GW (G₀W₀@PBEsol) gives thortveitite-type indium germanate a calculated VBM–CBM gap of 4.0 eV. Experiment gives In2Ge2O7 (C2/m) a band gap of 4.43 eV.
PBE gives Ba2ZrTaO6 (Fm-3m) an enthalpy of formation of -3.1 eV/atom.
SCAN predicts that a neutral vacancy on the Si sublattice (V(Si)) (site 1 of 2) in PdPtSi2 (P21/m) (32-atom supercell) has a D(E) averaged from about 0.4 eV below to about 0.4 eV above EF of 0.222 states/eV per atom.
HSE06@PBE predicts that beta-silicon nitride(0001) surface (slab thickness = 7.3 Å) has a calculated VBM–CBM gap of 3.4 eV. Measurements on bulk Si3N4 (amorphous) find a band gap of 5.0 eV (approximate value).